First-principles data

crystal & case & functional & remark & infrared intensity (per cell, field normal to the surface) [km/mol] \\
\hline
Si(100)-(2×1) surface made up of H–Si–Si–OH dimers with all OH groups on one side of the row & band of the Hf-Cl stretch of Cl bonded to Hf (2 modes per cell) at the reacting site after the step O-H* + HfCl4 → O-HfCl3* + HCl, 1.2 nm² cell & r²SCAN+rVV10 & not checked against measurements; this method's intensities are noisy on Si and Ge, and weak ones by twofold or more; the product may have lower forms & 16 \\
amorphous SiO2 surface carrying 4.1 × 10¹⁴ OH/cm² & band of the antisymmetric Si-Cl stretch of Cl bonded to Si (mixed with the motion of the slab's own bonds; the higher in wavenumber of 2 such; one mode per cell) at the reacting site after the step O-H* + SiCl4 → O-SiCl3* + HCl, 1.5 nm² cell & rev-vdW-DF2 & not checked against measurements; one small patch, and a learned potential made the glass; the product may have lower forms; less sure, as it couples to atoms that were held & 1.7 \\